Calculated properties

Li3CrH4O (No. 8) was studied in r²SCAN, where its net magnetic moment μ equals 0.00 μB/atom.

Within r²SCAN, MnPtO4 (I41md) is found to have a net magnetic moment μ of 0.00 μB/atom.

Tl6VI8 (No. 225) was studied in r2SCAN+U+rVV10, where its net magnetic moment μ equals 0.00 μB/atom.

Within PBE, Te (tellurium) (No. 65) is found to have a net magnetic moment μ of 0.00 μB/atom.

Within r²SCAN, NiAsP (No. 10) is found to have a net magnetic moment μ of 0.00 μB/atom.

KVHCl2 (No. 63) was studied in r2SCAN+rVV10, where its net magnetic moment μ equals 0.00 μB/atom.

Within r²SCAN, Li2UPd2 (No. 139) is found to have a net magnetic moment μ of 0.00 μB/atom.

Within r²SCAN, SrPtZn2 (No. 63) is found to have a net magnetic moment μ of 0.00 μB/atom.

Within PBE, MgCo6P4 (P-6m2) is found to have a net magnetic moment μ of 0.00 μB/atom.

Within r2SCAN+U+rVV10, SrCoO2 (No. 122) is found to have a net magnetic moment μ of 0.00 μB/atom.

Within r²SCAN, BeTiO3 (Fddd) is found to have a net magnetic moment μ of 0.00 μB/atom.

Within optB86b-vdW, BaPbAu4S4 (No. 5) is found to have a net magnetic moment μ of 0.00 μB/atom.